DFT (r2SCAN) gives MgAs4 (P41212) a vibrational free energy at 50 K of 32 meV atom⁻¹, a vibrational free energy at 100 K of 28 meV atom⁻¹, a vibrational free energy at 200 K of 10 meV atom⁻¹, a vibrational free energy at 298 K of -20 meV atom⁻¹, a vibrational free energy at 600 K of -153 meV atom⁻¹ and a vibrational free energy at 1000 K of -388 meV atom⁻¹.
r²SCAN+U+rVV10 gives CoMn5O12 (C2/m, monoclinic) a 1D u_rms(Co) at 298 K of 0.066 Å, a 1D u_rms(Mn) at 298 K of 0.067 Å and a 1D u_rms(O) at 298 K of 0.075 Å.
DFT (r2SCAN) predicts that SrYAgS3 (Cmcm, orthorhombic) (remark: has imaginary modes) has a most negative vibrational frequency of the lattice of -20 1/cm, a highest lattice vibrational frequency of 305 1/cm and a highest long-wavelength LO phonon frequency ωLO of 303 1/cm.
r²SCAN and r²SCAN+rVV10 gives MgGa2Te3Se (P1) (remark: signs depend on the cell's orientation) an electrooptic constant r12 of -0.62 pm/V, an electrooptic constant r61 of -0.40 pm/V, an electrooptic constant r32 of 0.38 pm/V, an electrooptic constant r62 of 0.30 pm/V, an electrooptic constant r21 of 0.21 pm/V and an electrooptic constant r33 of -0.13 pm/V.
r²SCAN+rVV10 and r²SCAN predicts that MgHg2CdS4 (I-42m) (remark: signs depend on the cell's orientation) has a piezoelectric strain tensor component d14 of 26.5 pC/N and a piezoelectric strain tensor component d36 of 19.0 pC/N.
DFT (r2SCAN) gives SrGeOSe2 (P212121) an elastic stiffness constant C11 of 36.8 GPa, an elastic stiffness constant C12 of 12.7 GPa, an elastic stiffness constant C13 of 14.4 GPa, an elastic stiffness constant C22 of 63.4 GPa, an elastic stiffness constant C23 of 17.8 GPa and an elastic stiffness constant C33 of 41.4 GPa.
r²SCAN+rVV10 gives Na2AgSb (Cmcm) a specific heat at constant volume at 298 K of 0.351 J/(g K).
HSE06 + spin-orbit coupling predicts that p-type transport in Al2Te5 (I4/m, tetragonal) has a maximum power factor per unit relaxation time (PF/τ) at 300 K of 36 ×10¹⁰ W/(m K² s), a maximum power factor per unit relaxation time (PF/τ) at 600 K of 63 ×10¹⁰ W/(m K² s) and a maximum power factor per unit relaxation time (PF/τ) at 900 K of 75 ×10¹⁰ W/(m K² s).
r²SCAN + spin-orbit coupling predicts that p-type transport in strontium peroxide (Pnma, orthorhombic) has a thermopower S with 1e+18 carriers/cm³ at 600 K of 802 μV K⁻¹, a thermopower S with 1e+19 carriers/cm³ at 600 K of 603 μV K⁻¹, a thermopower S with 1e+20 carriers/cm³ at 600 K of 406 μV K⁻¹ and a thermopower S with 1e+21 carriers/cm³ at 600 K of 219 μV K⁻¹.
DFT (r2SCAN) predicts that MgNiSi2 (P2_1/m, monoclinic) has a plasma energy ħω_p of 5.4 eV, an rms Fermi velocity of 0.77 ×10⁶ m/s, a logarithmic moment ωln of the Eliashberg function of 22 meV, an Allen–Dynes root-mean-square phonon frequency ω2 of 29 meV, an EPC constant λ × second moment of the phonon energy ⟨ω²⟩ of 290 meV² and a phonon energy at which the cumulative electron-phonon coupling λ(ω) reaches half its total of 22 meV.
r²SCAN+rVV10 gives double perovskite cesium sodium indium chloride a specific heat at constant volume at 298 K of 0.388 J/(g K).
r²SCAN+U and HSE06 predicts that Zn3CoAl8O16 (P-4m2, tetragonal) has an elastic stiffness constant C11 of 382 GPa, an elastic stiffness constant C12 of 88.7 GPa, an elastic stiffness constant C13 of 168 GPa, an elastic stiffness constant C33 of 303 GPa, an elastic stiffness constant C44 of 147 GPa and an elastic stiffness constant C66 of 67.6 GPa.
DFT (r2SCAN) gives ZnPtIrO6 (P-31c) (at 600 K) a median free path ℓ of the phonons that carry heat of 11 nm, a median group velocity vg of the heat carriers of 2.4 km s⁻¹ and a κ-weighted median phonon relaxation time of 3.9 ps.
DFT (r2SCAN) predicts that LuYO3 (C2, monoclinic) (remark: without LO-TO splitting) has a highest Γ-point phonon frequency of 604 1/cm.
r²SCAN+U and HSE06 gives Zn2FeWO6 (P1, triclinic) a k²_max (thickness-shear mode) of 5.8 %, a maximum effective transverse piezoelectric stress constant of a clamped thin film of 1.26 C m⁻² and a largest energy harvesting figure of merit e31,f²/ε of 4.8 GPa.
HSE06 + spin-orbit coupling predicts that BaAg2SiSe4 (I-42m, tetragonal) has an intrinsic electrical conductivity divided by the relaxation time at 600 K of 1.9e-05 ×10¹⁸ per Ω m s and an intrinsic electrical conductivity divided by the relaxation time at 900 K of 0.0017 ×10¹⁸ per Ω m s.
r²SCAN + spin-orbit coupling predicts that electrons in As2S3 (C2/m) (remark: The undoped crystal's own electrons and holes change the coefficient by 10 μV/K or more up to 10¹⁸ per cm³ at 900 K, and the second set's often at heavier doping and lower temperature too. Those values hang on the gap, and on giving electrons and holes the same relaxation time. r2SCAN usually makes a gap too narrow. HSE06 gives these bands a gap of 1.42 eV) has a thermopower S with 1e+18 carriers/cm³ at 600 K of -637 μV K⁻¹, a thermopower S with 1e+19 carriers/cm³ at 600 K of -439 μV K⁻¹, a thermopower S with 1e+20 carriers/cm³ at 600 K of -243 μV K⁻¹ and a thermopower S with 1e+21 carriers/cm³ at 600 K of -57 μV K⁻¹.
HSE06 + spin-orbit coupling predicts that holes in AgCNH2S2 (I-42d) has a maximum power factor per unit relaxation time (PF/τ) at 300 K of 18 ×10¹⁰ W/(m K² s), a maximum power factor per unit relaxation time (PF/τ) at 600 K of 29 ×10¹⁰ W/(m K² s) and a maximum power factor per unit relaxation time (PF/τ) at 900 K of 31 ×10¹⁰ W/(m K² s).
r²SCAN+rVV10 gives CuAlP2S6 (R3, rhombohedral) a mean onsite force constant of the copper atoms of 94 N/m, a mean onsite force constant of the aluminum atoms of 121 N/m, a mean onsite force constant of the phosphorus atoms of 374 N/m and a mean onsite force constant of the sulfur atoms of 166 N/m.
HSE06 + spin-orbit coupling gives n-type carriers in HfAuGa (P-6m2, hexagonal) a thermopower S with 1e+18 carriers/cm³ at 600 K of -17 μV K⁻¹, a thermopower S with 1e+19 carriers/cm³ at 600 K of -17 μV K⁻¹, a thermopower S with 1e+20 carriers/cm³ at 600 K of -17 μV K⁻¹ and a thermopower S with 1e+21 carriers/cm³ at 600 K of -20 μV K⁻¹.
r²SCAN + spin-orbit coupling gives Cu2HgO4 (I4_1/a, tetragonal) (remark: The undoped crystal's own electrons and holes change the coefficient by 10 μV/K or more up to 10²⁰ per cm³ at 600 K and up to 10²¹ at 900 K, and the second set's often at heavier doping and lower temperature too. Those values, of which some even have their sign reversed, hang on the gap, and on giving electrons and holes the same relaxation time. r2SCAN usually makes a gap too narrow. HSE06 gives these bands a gap of 1.58 eV) a number density of carriers of each sign without doping at 300 K of 2.5e+16 per cm³, a number density of carriers of each sign without doping at 600 K of 6.7e+18 per cm³ and a number density of carriers of each sign without doping at 900 K of 5.6e+19 per cm³.
r²SCAN+rVV10 gives CsGdHgSe3 (Cmcm, orthorhombic) a specific heat at constant volume at 298 K of 0.201 J/(g K).
r²SCAN+rVV10 gives stannite-type Cu2HgSnTe4 an rms displacement of Te along c at 298 K of 0.115 Å and a r.m.s. amplitude of thermal vibration of Te transverse to the c-axis at T = 298 K of 0.116 Å.
r²SCAN and r²SCAN+rVV10 gives GaPSe2S2 (P222) a total (electronic + ionic) dielectric constant of 6.2.
r²SCAN+U gives Cr2TiO4 (I4_1/amd, tetragonal) (T/K = 300) an ω at 50% κph accumulation (100 nm grains) of 106 1/cm and an ω at 90% κph accumulation (100 nm grains) of 312 1/cm.
DFT (r2SCAN) predicts that TlMnAs3S6 (P31c) (at 300 K) has an ω at 50% κph accumulation (100 nm grains) of 56 1/cm and an ω at 90% κph accumulation (100 nm grains) of 290 1/cm.
DFT (r2SCAN) gives BaSr2Ge3O9 (P-1) (at 600 K) a 50% thermal conductivity accumulation frequency of 39 1/cm and a 90% thermal conductivity accumulation frequency of 210 1/cm.
r²SCAN + spin-orbit coupling gives holes in ReTeS (F-43m) (remark: The undoped crystal's own electrons and holes change the coefficient by 10 μV/K or more up to 10¹⁹ per cm³ at 300 K, up to 10¹⁹ at 600 K and up to 10²⁰ at 900 K, and the second set's often at heavier doping and lower temperature too. Those values hang on the gap, and on giving electrons and holes the same relaxation time. r2SCAN usually makes a gap too narrow. HSE06 gives these bands a gap of 0.43 eV) a thermopower S with 1e+18 carriers/cm³ at 300 K of 128 μV K⁻¹, a thermopower S with 1e+19 carriers/cm³ at 300 K of 216 μV K⁻¹ and a thermopower S with 1e+20 carriers/cm³ at 300 K of 78 μV K⁻¹.
r²SCAN + spin-orbit coupling predicts that p-type transport in CsCu2Sc3Te6 (C2/m, monoclinic) (remark: The undoped crystal's own electrons and holes change the coefficient by 10 μV/K or more up to 10¹⁹ per cm³ at 300 K, up to 10¹⁹ at 600 K and up to 10²⁰ at 900 K, and the second set's often at heavier doping and lower temperature too. Those values hang on the gap, and on giving electrons and holes the same relaxation time. r2SCAN usually makes a gap too narrow. HSE06 gives these bands a gap of 0.47 eV) has a maximum power factor per unit relaxation time (PF/τ) at 300 K of 2.7 ×10¹⁰ W/(m K² s), a maximum power factor per unit relaxation time (PF/τ) at 600 K of 6.4 ×10¹⁰ W/(m K² s) and a maximum power factor per unit relaxation time (PF/τ) at 900 K of 11 ×10¹⁰ W/(m K² s).
DFT (r2SCAN) predicts that B2SO6 (Ibam) has a specific heat at constant volume at 298 K of 0.800 J/(g K).
DFT (r2SCAN) gives Al2SiSe (I-42d, tetragonal) an elastic stiffness constant C11 of 96.5 GPa, an elastic stiffness constant C12 of 51.8 GPa, an elastic stiffness constant C13 of 48.0 GPa, an elastic stiffness constant C33 of 103 GPa, an elastic stiffness constant C44 of 45.3 GPa and an elastic stiffness constant C66 of 48.5 GPa.
DFT (r2SCAN) predicts that iron disilicide (P4/mmm, tetragonal) has a 1D u_rms(Fe) at 0 K of 0.037 Å and a 1D u_rms(Si) at 0 K of 0.045 Å.